We ran LAK on r2SCAN geometries on a Ga atom (with a share of the trapped electrons; neighbours O at 1.86 and 1.98 Å; H at 1.63 Å; nearest metal Ga at 2.56 Å; 1.62 Å from the defect) at an O vacancy with one H 2.9 Å away (charge -1; as H on metal; the missing O was bonded to 3 Ga; the metals nearest to the vacant site are Ga at 1.5 Å, Ga at 1.6 Å, Ga at 2.1 Å, Ga at 3.1 Å and Ga at 3.5 Å) in amorphous Ga-Zn oxide (Ga:Zn = 5:1) (remark: such values missed their lab check; a learned potential made the glass; metals trap two of the electrons) and found that its quadrupole coupling C_Q of ⁷¹Ga is 21.9 MHz and its field-gradient asymmetry η is 0.48.